a-InGaZnO4 (cooling rate 270 K/ps), O atom (bonded to 1 In and 2 Ga; to 2 In and 2 Ga without the defect; 3.89 Å from the defect) at an O vacancy holding one H (charge +1; as H on metal; the missing O was bonded to 1 In, 1 Ga and 2 Zn; nearest metals Ga at 1.9 Å, Zn at 2.4 Å, Zn at 2.5 Å, In at 2.8 Å and Ga at 3.3 Å); HSE06 on r²SCAN geometries (remark: such values missed their lab check; a learned potential made the glass); nuclear quadrupole coupling constant C_Q of ¹⁷O 4.85 MHz